compound  system  theory  remark  E_TS relative to neutral site + HCl(g) [eV]
ordinary Si–Si bond in the vicinity of the Si(001)/Si4O5N2 interface  1.0 Å into the Si from interface 1, total charge 0, reaction: among the atoms of Si-Si + HCl, a step that breaks Si-Si and Cl-H and forms Si-H, Si-Cl and Si-H  HISS  one path at one site in one model; a more direct path may be much lower; not checked against measurements  1.26